DFT results

At the r2SCAN level, an O atom (bonded to 2 In and 1 Zn; 3.36 Å from the defect) at an O vacancy (charge 0; the missing O was bonded to 1 In, 1 Ga and 2 Zn; nearest metals Zn at 1.8 Å, Ga at 1.9 Å, In at 2.0 Å, Zn at 2.5 Å and Zn at 3.7 Å) in amorphous phase of InGaZnO4 (270 K/ps quench) (remark: such values missed their lab check; a learned potential made the glass) shows a C_Q(¹⁷O) of 5.55 MHz and an asymmetry parameter η of the electric field gradient tensor of 0.14.